DFT results

Crystal & Symmetry & Method & Remark & ΔE$_{mix}$ vs. P$\bar{6}$2m Ni$_{2}$P and P$\bar{6}$2m Co$_{2}$P [meV atom⁻¹] \\
\hline
Co$_{2}$Ni$_{4}$P$_{3}$ & Amm2 & PET-OMat-S (machine-learned potential) & doubtful: the cell and its end members may not have kept one structure & -1.716 \\
hexagonal CoNiP & P$\bar{6}$2m & LDA (VWN) & doubtful: it includes the strain energy of another functional's geometry & -12.58 \\